DFT results

crystal, space group, method, remark, result
BaAgInGe2, "I-4m2, no. 119", r2SCAN, -, mean interband ε2 from 800 to 2500 nm 30
WCrB2, "Amm2, no. 38", r2SCAN, "With all its spins parallel, the crystal lies 65 meV per spin above this order in r2SCAN, which is far more than in the model. So its spins don't follow the model, and none of these values can be relied on", mean spins with what they induce (Cr) 1.46 μB
HfZrRu, "I4mm, no. 107", r2SCAN, -, field gradient Vzz (Hf) 9.63 ×10²¹ V/m²; field gradient's asymmetry (Hf) 0.00; quadrupole coupling size (Hf) 784 MHz; highest NQR line (Hf) 168 MHz; field gradient Vzz (Zr) 2.58 ×10²¹ V/m²; field gradient's asymmetry (Zr) 0.00
C17H11FN4O3S2, "P-1, no. 2", r2SCAN+rVV10, -, nearest neighbours (C–S) 1.73 Å
KMg2FeAlSi3O12, "P1, no. 1", r2SCAN+U, -, calculated least direct gap 1.78 eV
Sc3MgPt2, "P4/mmm, no. 123", r2SCAN, -, "electrons per atom (filled shells, Sc 3d) 1.9; band centre from the Fermi level (filled shells, Sc 3d) -2.34 eV; electrons per atom (filled shells, Pt 5d) 9.0; band centre from the Fermi level (filled shells, Pt 5d) -3.85 eV"
PtAu14Sn, "Amm2, no. 38", r2SCAN, -, "electrons per atom (filled shells, Pt 5d) 9.2; band centre from the Fermi level (filled shells, Pt 5d) -2.82 eV; electrons per atom (filled shells, Au 5d) 9.8; band centre from the Fermi level (filled shells, Au 5d) -4.38 eV; electrons per atom (filled shells, Sn 5s) 1.6; band centre from the Fermi level (filled shells, Sn 5s) -7.79 eV"
KMn2Cr3Te8, "C2/m, no. 12", r2SCAN+rVV10, -, nearest neighbours (Cr–Te) 2.71 Å; nearest neighbours (Mn–Te) 2.75 Å; nearest neighbours (K–Te) 3.77 Å
CaLa2YAs4, "P2/m, no. 10", r2SCAN+rVV10, -, plasma frequency 2.59 eV; rms Fermi velocity 3.37 ×10⁵ m/s; resistivity times mean free path 26.9 ×10⁻¹⁶ Ω m²; lowest plasma frequency 2.46 eV; highest plasma frequency 2.74 eV; resistivity times mean free path along best axis 23.9 ×10⁻¹⁶ Ω m²
Y2PtZn16, R3m, r2SCAN, -, reflectance (450 nm) 58 %; reflectance (550 nm) 55 %; reflectance (633 nm) 57 %; reflectance (650 nm) 59 %
CePtSi2, "Cmcm, no. 63", r2SCAN, -, "electrons per atom (filled shells, Ce 5d) 2.3; band centre from the Fermi level (filled shells, Ce 5d) -2.75 eV; electrons per atom (filled shells, Ce 4f) 1.1; band centre from the Fermi level (filled shells, Ce 4f) -0.39 eV; electrons per atom (filled shells, Pt 5d) 8.9; band centre from the Fermi level (filled shells, Pt 5d) -4.71 eV"
YPtAl, "Pnma, no. 62", r2SCAN, -, mean Bader basin volume (Y) 15.1 Å³; mean Bader basin volume (Pt) 34.2 Å³; mean Bader basin volume (Al) 9.5 Å³